Calculated properties

3C-SiC (space group F-43m) doped with 3.0×10²¹ cm⁻³ O occupying 6.25% of the Si sites (periodically arranged neutral dopants, cell fixed to the undoped r2SCAN one, site point group mm2, spin-orbit interaction omitted) was studied in TASK on r2SCAN geometries (remark: not checked against measurements), where its ΔE_VBM (doped minus undoped, host cores aligned) equals -0.024 eV, its spectral weight PKm(k) of the valence band edge state equals 73 %, its fraction of the valence band edge state on oxygen equals 6.7 %, its VBM exchange splitting ΔEex (minority − majority) equals 0.135 eV, its doping-induced conduction band edge shift (aligned at the host cores) equals 0.434 eV and its conduction-band-edge spectral weight after doping equals 80 %.
Within DD-r2SCAN + one-dimensional multiphonon theory with HSE06 coupling, the Al-H pair (Al_{Si}–H_{i}) in α-quartz silicon dioxide (total spin moment of 1 μB in the +1 charge state and 0 μB in the 0 charge state) (remark: from an extrapolated curve; such values missed their lab check badly, and real capture can be far faster) is found to have a σp (direct multiphonon, 300 K, q = 0) of 6.5e-15 cm².
A surface Co atom (bonded to 9 Co, and to C and Co of the adsorbate; level with the adsorbate-free surface's top heavy atom; one of 2 alike) beside intact adsorbed CoCp(CO)2 on clean Co(0001) (adsorbed at an areal density of 1.19/nm²) was studied in r2SCAN on r2SCAN+rVV10 geometries, where its initial-state Bader charge of Co (no core hole) equals 0.06 e, its Bader charge on core-ionised Co, counting the hole's positive charge equals -0.05 e, its site-resolved Co spin moment in the electronic ground state equals 1.61 μB and its local spin moment of Co in the presence of the core hole equals 0.38 μB.
Within harmonic transition-state theory on r2SCAN+rVV10//rev-vdW-DF2, the reaction Cu(hfac)(cod)* → Cu(hfac)* + cod* on Al-terminated θ-CuAl2(001) precovered with 13.7 H per nm² (1.83 nm² cell, cod: 1,5-cyclooctadiene, hfac: hexafluoroacetylacetonate) (remark: the same calculation in rev-vdW-DF2 missed its lab check on clean surfaces' barriers; the surface itself rearranges; the layer rearranges into a higher form than its reference, and a lower one may exist; an adsorbed state may be short-lived; it may split as it lands; the barrier may be too high, as the path starts above the reactants' lowest state; may include a further rebuilding of the surface; the path may rise further; only an estimate, as no saddle converged; may be too fast, as any rise to the separated fragments isn't counted; further bonds break past the saddle) is found to have a base-10 logarithm of the forward reaction rate constant in s⁻¹ at 200 °C of -1.2, a base-10 logarithm of the forward reaction rate constant in s⁻¹ at 300 °C of 1.2 and a base-10 logarithm of the forward reaction rate constant in s⁻¹ at 400 °C of 3.0.
Dissolved Re in TiB2 [P6/mmm] (rich limits set by the pure elements or spontaneous vacancies, ignoring other compounds) was studied in r2SCAN meta-GGA (remark: not checked against measurements; may not be converged with the cell's size; this route is in doubt), where its equilibrium Ea for interstitial diffusion from the ground-state site, Ti-rich equals 10.41 eV and its equilibrium Ea for interstitial diffusion from the ground-state site, B-rich equals 13.77 eV.
Within DD-PBE0 on HSE06 geometries, the C-La pair (C_{Al}–La_{Al}) in alpha-aluminum oxide (0 charge state, S = 1/2, symmetry close to C1) is found to have a N↑ − N↓ summed over all Al atoms of 0.03 electrons, a N↑ − N↓ summed over all C atoms of 0.70 electrons, a N↑ − N↓ summed over all La atoms of 0.00 electrons and a N↑ − N↓ summed over all O atoms of 0.27 electrons.
A Zn atom (bonded to 4 O; 3.13 Å from the defect) at an O vacancy holding two H (charge +2; as one H on metal and a hydroxyl; the missing O was bonded to 1 Ga and 3 Zn; nearest metals Zn at 1.7 Å, Zn at 2.0 Å, Zn at 2.9 Å, Ga at 3.0 Å and Zn at 3.1 Å) in amorphous Ga-Zn oxide (Ga:Zn = 1:2) was studied in LAK on r2SCAN geometries (remark: such values missed their lab check; a learned potential made the glass; includes a lasting rearrangement of the glass), where its C_Q(⁶⁷Zn) equals -36.2 MHz.
rock salt Zn0.67Mg0.33O with Sr on 16.7% of the cation sites (stress-free, one quasi-random Zn24Mg16Sr8O48 cell) was studied in r2SCAN+rVV10, where its effective number of nearest neighbors of Zn equals 4.7, its mean bond length at Zn sites equals 2.081 Å, its effective number of nearest neighbors of Mg equals 5.5, its mean bond length at Mg sites equals 2.119 Å, its effective number of nearest neighbors of Sr equals 5.8 and its mean bond length at Sr sites equals 2.424 Å.